Simulation summary

Task: estimate the GGA-PBEsol result for Li₂Cu₃Ni₃ (space group Fmmm).
Answer: formation enthalpy 0.03 eV per atom

Q: What does PET-OMAD-S (machine-learned potential) give for MoGeSi (space group Fdd2)?
A: The Hill shear modulus is 102.5 GPa, the isotropic Young's modulus in the Voigt–Reuss–Hill (VRH) scheme is 259.9 GPa, the νH is 0.268, the longitudinal sound velocity vl (polycrystalline) is 6.458 km s⁻¹, the polycrystalline transverse sound velocity is 3.635 km s⁻¹ and the θD from elastic constants is 499.2 K.

Task: estimate the r2SCAN+rVV10 result for NiPt₃Co₄ (space group C222).
Answer: formation enthalpy -0.09 eV per atom

Task: estimate the LC-ωPBE result for RhGaBr₆ (space group C2).
Answer: theoretical direct gap Eg,dir 8.356 eV

Task: estimate the PET-OMAD-S (machine-learned potential) result for HgPbS₂ (space group P-4m2).
Answer: volume 29.7 Å3/atom

Task: estimate the MACE-MPA-0 (machine-learned potential) result for Au₂SnCuIn₂ (space group C2).
Answer: lowest Γ-point phonon frequency excluding acoustic modes (imaginary reported as negative) 28.40 cm⁻¹

Q: What does HSE06 hybrid DFT give for Ag₂HgGeSSe₃ (space group Cm) (+1% biaxial strain in the (001) plane, other dimensions held)?
A: The theoretical E_gap is 0.70 eV.

Task: estimate the r2SCAN+D3(BJ) result for LiYSSe (space group R3m) (remark: without LO-TO splitting).
Answer: top zone-centre optical mode 302 cm⁻¹

Q: What does HSE06 hybrid DFT give for ZrPd₂Sn (space group P6₃/mmc)?
A: The volume is 18.4 Å3/atom.

Q: What does HSE06 hybrid DFT give for NbNi₂Si₃ (space group P-4m2) (remark: without LO-TO splitting)?
A: The top zone-centre optical mode is 374 cm⁻¹.

Q: What does r2SCAN meta-GGA give for Li₃UO₄ (space group I4/mmm) (remark: without LO-TO splitting)?
A: The top zone-centre optical mode is 602 cm⁻¹.

Task: estimate the GGA-PBEsol result for Ni₃In (space group Pm-3m) (+2.4% uniaxial strain along [001], other dimensions held).
Answer: net magnetization 0.18 μB per atom